{"compound": "MgRuIn", "space_group": "Amm2", "method": "vdW-DF3-opt1", "enthalpy of formation [eV/atom]": -0.05}
{"compound": "Ba3SrMg4", "space_group": "No. 123", "method": "DFT (r2SCAN)", "enthalpy of formation [eV/atom]": -0.05}
{"compound": "Mn3GeTe4", "space_group": "No. 121", "method": "hybrid DFT (HSE06)", "remark": "not the ground state", "enthalpy of formation [eV/atom]": -0.47}
{"compound": "In6N3P2As", "space_group": "No. 25", "method": "r2SCAN+D4", "remark": "doubtful: it includes the strain energy of another functional's geometry", "enthalpy of formation [eV/atom]": 0.11}
{"compound": "LuBiH2O2S2", "space_group": "Pm", "method": "MACE-MPA-0 (machine-learned potential)", "enthalpy of formation [eV/atom]": -1.53}
{"compound": "CaFeRhP2", "space_group": "No. 22", "system": "F222 configuration", "method": "r2SCAN-L", "remark": "doubtful: it includes the strain energy of another functional's geometry", "enthalpy of formation [eV/atom]": -0.86}
{"compound": "K3AlP2", "space_group": "No. 15", "method": "SCAN", "remark": "doubtful: it includes the strain energy of another functional's geometry", "enthalpy of formation [eV/atom]": -0.47}
{"compound": "TiPd", "space_group": "P4/nmm", "method": "MS2", "remark": "doubtful: it includes the strain energy of another functional's geometry", "enthalpy of formation [eV/atom]": -0.51}
{"compound": "MnFe2Al", "space_group": "No. 123", "method": "RPA@PBEsol", "remark": "doubtful: it includes the strain energy of another functional's geometry", "enthalpy of formation [eV/atom]": -0.11}
{"compound": "AgAlGeS4", "space_group": "No. 5", "method": "hybrid DFT (HSE06)", "enthalpy of formation [eV/atom]": -0.61}
{"compound": "Pd2Se3", "space_group": "No. 148", "method": "DFT (r2SCAN)", "enthalpy of formation [eV/atom]": -0.30}
{"compound": "Sb2O3", "space_group": "No. 63", "method": "rev-vdW-DF2", "enthalpy of formation [eV/atom]": -1.21, "experiment": "Sb4O6 (cubic, Fd-3m): formation enthalpy -1440.6 kJ/mol (298 K)"}
{"compound": "Ta2CrOs", "space_group": "No. 123", "method": "RPA@r2SCAN", "enthalpy of formation [eV/atom]": -0.30}
{"compound": "Ta7Ag6", "space_group": "No. 166", "method": "DFT (r2SCAN)", "enthalpy of formation [eV/atom]": 0.44}
{"compound": "KMgCuS2", "space_group": "P2/c", "method": "DFT (r2SCAN)", "remark": "doubtful: it includes the strain energy of another functional's geometry", "enthalpy of formation [eV/atom]": -1.19}
{"compound": "CrS", "space_group": "No. 194", "method": "MACE-MPA-0 (machine-learned potential)", "remark": "not the ground state", "enthalpy of formation [eV/atom]": -0.47, "experiment": "CrS (phase not stated): formation enthalpy -0.80657 eV/atom (298 K)"}